{"formula": "TiGe2/InP(110) Schottky contact", "xc": "r²SCAN with HSE06 band edges", "remark": "this method failed a lab check: a barrier's change between two contacts on one III–V crystal; this method failed a lab check: a barrier's change between two nitrides or other such compounds on Si or Ge", "electron injection barrier [eV]": 0.19, "hole injection barrier [eV]": 1.14}
{"formula": "Si(001)/Sc3Si5(11-20) heterointerface with As atoms occupying Si sites", "case": "2D concentration of 1.12×10¹⁴ atoms per cm²", "xc": "HSE06", "remark": "an idealized interface; the same calculation in r2SCAN failed its lab check", "electron injection barrier at the contact [eV]": 0.21, "p-type Schottky barrier height [eV]": 0.94}
{"formula": "Sc3FeC4 on AlGaN2(0001)", "xc": "r²SCAN with HSE06 band edges", "remark": "this method failed its lab check", "electron injection barrier [eV]": 0.01, "hole injection barrier [eV]": 4.17}
{"formula": "PtSn2 on Ge(001)", "xc": "r²SCAN with HSE06 band edges", "remark": "this method failed its lab check", "electron injection barrier [eV]": 0.71, "hole injection barrier [eV]": -0.06}
{"formula": "Mo(110) in contact with polar orthorhombic hafnia-structured HfO2(110)", "xc": "r²SCAN+rVV10 with HSE06 band edges", "electron injection barrier [eV]": 2.15}
{"formula": "MgGa2/Si(100) Schottky contact", "xc": "r²SCAN with HSE06 band edges", "remark": "this method failed its lab check", "electron injection barrier [eV]": 0.51, "hole injection barrier [eV]": 0.61}
{"formula": "TiGe2 on InGaP2(110)", "xc": "r²SCAN with HSE06 band edges", "remark": "this method failed a lab check: a barrier's change between two contacts on one III–V crystal; this method failed a lab check: a barrier's change between two nitrides or other such compounds on Si or Ge", "electron injection barrier [eV]": 0.70, "hole injection barrier [eV]": 1.04}
{"formula": "RuAl/AlP(110) Schottky contact", "xc": "r²SCAN with HSE06 band edges", "remark": "this method failed a lab check: a barrier's change between two contacts on one III–V crystal; this method failed a lab check: a barrier's change between two nitrides or other such compounds on Si or Ge", "electron injection barrier [eV]": 0.90, "hole injection barrier [eV]": 1.36}